First-principles data

crystal & space group & system & functional & remark & result \\
\hline
VFePt2 & P4/mmm & neutral V-on-Fe antisite, 32-atom cell & DFT (LDA) & doubtful & average DOS within approximately ±0.4 eV of the Fermi level 0.942 states/eV per atom; spin polarisation near the Fermi level -37.47 %; net μ_spin per cell 7.976 μB; max. atomic spin moment m_s 2.132 μB \\
Au9Cu2Ag & Cmmm & - & DFT-PBEsol & - & bulk modulus B_0 168 GPa \\